DFT results

DFT (r2SCAN) predicts that the (110) surface of Nb2TaCN2 [I4mm] (6.6 Å film) has a surface energy γ of 1.6 J/m2.